DFT results

TM predicts that a (110) thin film of CsSnS3 (thickness ≈ 7 Å, Te substituted for the outermost S) has a calculated band gap of 1.86 eV.

DFT (LDA) predicts that Ca2Pt3Cu [R-3m] has a calculated band gap of 0.00 eV.

DFT-HSE06 predicts that the (010) surface of TiMo [Pmmn] (11.0 Å film) has a calculated band gap of 0.00 eV.

DFT (LDA) predicts that a MgPdGa(10-10) slab [P-62m] (21.3 Å thick) has a calculated band gap of 0.00 eV.

DFT-HSE06 predicts that NbRhAl2 [Cmmm] has a calculated band gap of 0.00 eV.

SCAN+rVV10 predicts that L12 NbIr3 has a calculated band gap of 0.00 eV.

GW (G0W0@r2SCAN) gives Ag2TeI6 [P-31m] a calculated band gap of 2.36 eV.

r2SCAN+D3(BJ) gives a sheet of PbZnTe2 [R3m] (2 layers) a calculated band gap of 1.28 eV.

WC predicts that a D019 MoIr3(0001) slab (8.7 Å thick) has a calculated band gap of 0.00 eV.

HISS gives a (11-20) thin film of NiSnBi (film thickness ~8 Å, plane indexed on the ordered lattice) a calculated band gap of 0.00 eV.

DFT-HSE06 gives the (110) surface of V2Pd5 [C2/c] (8.7 Å film) a calculated band gap of 0.00 eV.

DFT-HSE06 gives the (11-20) surface of LaFe2Si [R3m] (3.9 Å film) a calculated band gap of 0.00 eV.

DFT-r2SCAN gives a K2NbCl2Br4(110) slab [C2/m] (11.7 Å thick) a calculated band gap of 0.00 eV.

LDA (VWN) predicts that an antifluorite dimagnesium carbide(111) slab (12.5 Å thick) has a calculated band gap of 0.82 eV.

HSE12s predicts that a Rh5Zn(101) slab [P4/mmm] (10.5 Å thick) has a calculated band gap of 0.00 eV.

DFT-PBEsol predicts that a Co2NiAgAl4(100) slab [Cmmm] (15.1 Å thick) has a calculated band gap of 0.00 eV.

DFT-HSE06 gives V2MoMn [Pmma] a calculated band gap of 0.00 eV.

DFT-r2SCAN gives Ga6N5P [R3] a calculated band gap of 1.57 eV.

DFT-HSE06 predicts that In6GaSn2 [C2/m] has a calculated band gap of 0.00 eV.

HSE12 predicts that a SrYAuSe3(010) slab [P21/m] (4.1 Å thick) has a calculated band gap of 2.53 eV.

rVV10 gives a Mg2Rh(110) slab [I4/mmm] (6.7 Å thick) a calculated band gap of 0.00 eV.

r2SCAN+rVV10 predicts that a two-dimensional (2D) nanosheet of MnCoS2 [P-4m2] (thickness 1 layer) has a calculated band gap of 0.00 eV.

HSEsol predicts that a sheet of MoVS3Se [Cm] (1 layer) has a calculated band gap of 0.00 eV.

DFT-HSE06 predicts that a ZrNiCuSi2(100) slab [I-4m2] (7.4 Å thick) has a calculated band gap of 0.00 eV.